Computed values

Q: What does GAM give for the (101) surface of Tl2SeBr6 in I4/m (17.7 Å film)?
A: The theoretical lowest direct band-gap energy E_dir is 1.939 eV.

Task: estimate the DFT (PBEsol) result for BaAuIn3 in No. 107 (remark: without LO-TO splitting).
Answer: highest phonon wavenumber at q = 0 (without LO–TO splitting) 153 cm⁻¹

Task: estimate the DFT (PBEsol) result for KSO4 in No. 2.
Answer: bulk modulus 18 GPa

Q: What does PET-MAD-S 1.6 (machine-learned potential) give for an antimony-on-silicon substitution (site 1 of 3) in Co2MoSi3 in No. 160 (1 in 12)?
A: The ΔE_sub is 1.60 eV.

Task: estimate the DFT (PBEsol) result for As substituting for Se (site 2 of 2) in Cd2SSe in P-1 (1 in 9).
Answer: theoretical ε(lowest unoccupied) − ε(highest occupied) 0.000 eV

Task: estimate the SevenNet-0 (machine-learned potential) result for La2Zn2Al3 in No. 63.
Answer: bulk modulus 59 GPa

Q: What does DFT (r2SCAN) give for the (10-10) surface of GdCuIn in P-62m (19.2 Å film)?
A: The workfunction is 3.23 eV.

Task: estimate the EV93 result for Pb3Ti2SnO9 in No. 25.
Answer: theoretical maximum gap around the Fermi energy 2.286 eV and theoretical ε(lowest unoccupied) − ε(highest occupied) 2.286 eV

Q: What does hybrid DFT (HSE06) give for Cd substituting for Mg in MgWPt2 in P4/mmm (1 in 8)?
A: The ΔE_sub is 0.75 eV.

Q: What does MACE-MPA-0 (machine-learned potential) give for Sr3Al2O6 in No. 139?
A: The bulk modulus is 120 GPa.

Task: estimate the rVV10 result for a two-dimensional structure of Pb5S2I6 in No. 12 (3 layers).
Answer: theoretical lowest direct band-gap energy E_dir 1.714 eV
In experiments on bulk Pb5S2I6 (C2/m), the optical gap is 2.0 eV (approximate value, reflection spectra).

Task: estimate the optPBE-vdW result for a gallium-on-zinc substitution (site 2 of 2) in Cs2Zn3S4 in No. 72 (1 in 12).
Answer: theoretical maximum gap around the Fermi energy 1.736 eV and theoretical ε(lowest unoccupied) − ε(highest occupied) 0.132 eV

Q: What does DFT (PBEsol) give for Sc4CP2 in No. 55?
A: The theoretical band-gap energy is 0.00 eV.

Task: estimate the DFT (PBEsol) result for Ni substituting for Al (next to 10 Al) in LaMnAl11 in P-1 (1 in 22).
Answer: density of states N(E) averaged over approximately EF ± 0.4 eV 0.454 states/eV per atom

Task: estimate the hybrid DFT (HSE06) result for Ag3CuCo2Sn2 in No. 166 (remark: doubtful).
Answer: spin polarization near EF -24.73 % and maximum local spin moment 1.863 μB

Q: What does AM05 give for a bismuth-on-tin substitution in Pb3SnO6 in No. 148 (1 in 4) (remark: doubtful: it includes the strain energy of another functional's geometry)?
A: The ΔE_sub is 2.12 eV.

Q: What does EV93 give for CoAgAl (110) in No. 107 (8.2 Å film)?
A: The density of states N(E) averaged over approximately EF ± 0.2 eV is 0.755 states/eV per atom.

Task: estimate the DFT (r2SCAN) result for Sn substituting for Sb in In4P2AsSb in P-4m2 (1 in 4).
Answer: theoretical ε(lowest unoccupied) − ε(highest occupied) 0.000 eV

Q: What does DFT (LDA) give for a gold-on-ruthenium substitution (site 5 of 5) in RuIr in No. 8 (1 in 15) (remark: doubtful: it includes the strain energy of another functional's geometry)?
A: The ΔE_sub is 1.53 eV.

Task: estimate the optB88-vdW result for PdAg2 (001) in No. 62 (4.5 Å film) (remark: doubtful: it includes the strain energy of another functional's geometry).
Answer: surface energy 1.19 J m-2

Q: What does DFT (r2SCAN) give for a neutral titanium monovacancy in Li2BaTiO4 in No. 121 (32-atom cell, from the pure elements) (remark: doubtful)?
A: The ΔEf is 14.86 eV.

Q: What does TASK give for Cl substituting for S (site 3 of 7) in TaW3S7Te in P3m1 (1 in 28)?
A: The density of states N(E) averaged over approximately EF ± 0.4 eV is 0.254 states/eV per atom.

Q: What does DFT (PBEsol) give for Ag2CuSbTe4 in No. 121?
A: The heat of formation is 0.03 eV/atom.

Q: What does HSE12s give for a germanium-on-arsenic substitution (9-fold site) in HfMoAs in No. 157 (1 in 9)?
A: The density of states N(E) averaged over approximately EF ± 0.4 eV is 0.415 states/eV per atom.

Task: estimate the DFT (r2SCAN) result for a neutral aluminum-on-copper antisite (site 2 of 8) in RuCu8Al3 in No. 156 (36-atom cell, from the pure elements).
Answer: ΔEf -0.51 eV

Task: estimate the DFT (r2SCAN) result for Li2NiIn in No. 216.
Answer: a 6.158 Å

Q: What does hybrid DFT (HSE06) give for BaRh2Zn (11-20) in No. 166 (8.8 Å film) (remark: doubtful: it includes the strain energy of another functional's geometry)?
A: The surface energy is 1.03 J m-2.

Task: estimate the DFT (PBEsol) result for La8AsP2NS3 in C2/m.
Answer: heat of formation -1.68 eV/atom

Q: What does optB88-vdW give for a sulfur-on-oxygen substitution (site 1 of 2) in beta-RbCO2 (1 in 16)?
A: The theoretical maximum gap around the Fermi energy is 2.354 eV and the theoretical ε(lowest unoccupied) − ε(highest occupied) is 2.354 eV.

Q: What does DFT (r2SCAN) give for Zr2CoGe (001) in No. 11 (13.7 Å film)?
A: The average nearest-neighbour interatomic distance is 2.538 Å, the slab thickness between the outermost nuclei is 12.31 Å and the shortest interatomic distance is 2.414 Å.

Q: What does hybrid DFT (HSE06) give for Zr4CN3 (11-20) in No. 164 (4.8 Å film) (remark: doubtful: it includes the strain energy of another functional's geometry)?
A: The surface energy is 2.76 J m-2.

Q: What does hybrid DFT (HSE06) give for the (110) surface of In2F3 in C2/m (8.2 Å film)?
A: The theoretical lowest direct band-gap energy E_dir is 3.119 eV.